Calculated properties

crystal & symmetry & case & method & remark & result \\
\hline
TaSi2 & P6222 & dissolved Hf, rich limits set by the pure elements or spontaneous vacancies, ignoring other compounds & r²SCAN & this method missed its lab check; this route is in doubt & equilibrium activation energy of diffusion by Ta vacancies, from its most stable site (Ta-rich) 9.10 eV; equilibrium activation energy of diffusion by Ta vacancies, from its most stable site (Si-rich) 7.72 eV \\
low-cristobalite SiO$_{2}$(101) carrying 4.9 single (Q³) SiOH groups per 100 Å² & - & reaction O-GaMe2* + OH → O-GaMe(CH2)* + H2O (hydrogen abstraction by a radical; following O-H* + GaMe3 → O-GaMe2* + CH4; the grafted Ga is bonded to one O and one OH of the surface), 1.63 nm² cell & transition-state theory on RPBE//r2SCAN+rVV10 & not checked against measurements; a lower path may exist; depends by tenths of an eV on whether the radical is hydrogen-bonded; depends on whether the radical takes a hydrogen bond; the saddle may be that of another motion & log10 of the rate constant of crossing the barrier in s⁻¹ (from the adsorbed state, 100 °C) 11.6 \\
Ga-Zn-O in the amorphous phase (Ga:Zn at. ratio 2:1) & - & O atom (bonded to 2 Ga and 1 Zn; 3.23 Å from the defect) at interstitial H (charge +1; as a hydroxyl; nearest metals Zn at 2.4 Å, Ga at 2.5 Å, Ga at 2.8 Å, Ga at 2.8 Å and Ga at 2.9 Å) & LAK on r2SCAN geometries & such values missed their lab check; a learned potential made the glass; includes a lasting rearrangement of the glass & quadrupole coupling C_Q of ¹⁷O 4.64 MHz \\
the gas-phase oxidative addition Rh(Me-amd)(CO) + HI → RhH(Me-amd)I(CO) & - & Me-amd: N,N'-dimethylacetamidinate & PW6B95-D3(BJ)//ωB97X-D3(BJ) & the same calculation in ωB97M-V missed its lab check on transition metals' reaction enthalpies & reaction enthalpy at 298 K -170.0 kJ/mol \\
initially clean asymmetric-dimer Si(100)-p(2×2) with Br added to a coverage of 3.4 × 10¹⁴ atoms/cm² & - & recoil ejection of SiBr from the surface, kick along the outward normal to the group SiBr as a whole, which has 3 Si-Si bonds to the surface and whose Si lies 2.08 Å below the highest atom, 1.18 nm² cell at 0 K & r²SCAN & this method missed its lab check on differences between elements' cohesive energies & frozen-atom removal energy (to take neutral SiBr far away with every atom frozen) 6.13 eV \\
uncovered (0001) face of ruthenium & - & band of the symmetric C-H stretch of CH3 bonded to three Ru (one mode per cell) at the reacting site after the step SiMe3* → SiMe2* + Me* (earlier: SiMe3(NMe2) dissociates at its bond to NMe2), 1.0 nm² cell & rev-vdW-DF2 & such values missed their lab check in r2SCAN+rVV10; the product may have lower forms & harmonic wavenumber 2706 cm-1 \\
*RuH$_{2}$(PF$_{3}$)$_{4}$ → *RuH(PF$_{3}$)$_{4}$ + *H on the Al/Ru-terminated RuAl(110) facet & - & - & rev-vdW-DF2 & an earlier saddle may be higher; further bonds break past the saddle & Ru-H distance in the transition state (breaking bond) 1.89 Å; magnitude of the transition state's imaginary frequency (rigid slab) 315 cm-1; net Bader charge on the adsorbate in the transition state -0.50 e; zero-point correction to the forward barrier -0.02 eV \\
Ga-Zn-O in the amorphous phase (Ga:Zn at. ratio 1:1) & - & Ga atom (bonded to 5 O; 3.86 Å from the defect) at an O vacancy (charge +2; the missing O was bonded to 2 Ga and 1 Zn; nearest metals Zn at 1.8 Å, Ga at 2.0 Å, Ga at 2.4 Å, Ga at 3.0 Å and Zn at 3.2 Å) & r²SCAN & such values missed their lab check; a learned potential made the glass & quadrupole coupling C_Q of ⁷¹Ga 17.8 MHz; field-gradient asymmetry η 0.27 \\
aqueous cleavage of the Si-O bond of Si(OH)3-OH by OH⁻ with N(CH3)4⁺ & - & 3 further explicit waters, etchant at 1 mol/L, its parts already together, associative path & ωB97M-V/C-PCM//B3LYP-D4 & this method missed its lab check; the change with temperature is unreliable & log10 of the Eyring rate per bond in s⁻¹ (80 °C, 1 mol/L of preassociated etchant) 5.6 \\
h-BN & P6$_{3}$/mmc, No. 194 & boron vacancy (VB), net spin 1 μB at charge 0 and 2 μB at charge -1 & HISS & may be a broken-symmetry spin state; such barriers missed their lab check, and real ones can be far lower & classical capture barrier from the configuration-coordinate curves (hole capture at charge -1) 1.87 eV; Marcus capture barrier (hole capture at charge -1) 1.73 eV \\
clean GaAs(001) β2(2×4) & - & neutral B atom on Ga's site, 2.55 nm² cell & rev-vdW-DF2//r2SCAN+rVV10 & r2SCAN+rVV10 missed its lab check & segregation energy from the sixth atomic layer to the second atomic layer (a fourfold site) (negative if favourable) 0.19 eV; segregation energy from the sixth atomic layer to the second atomic layer (a threefold site) (negative if favourable) -0.01 eV; segregation energy from the sixth atomic layer to the fourth atomic layer (negative if favourable) -0.09 eV \\
rutile GeO$_{2}$ & P4$_{2}$/mnm, No. 136 & substitutional ruthenium on the germanium site (RuGe), charge 0, spin 1, about D2h symmetry, nucleus: Ge with 6 O at 1.86 to 1.91 Å, 3.46 Å from the atom with the most spin, mean of 4 alike & PBEsol on HSE06 geometries & the isotropic part lacks core polarization & isotropic ⁷³Ge hyperfine coupling a -2.11 MHz; axial ⁷³Ge hyperfine coupling b (A∥ = a + 2b) -0.16 MHz \\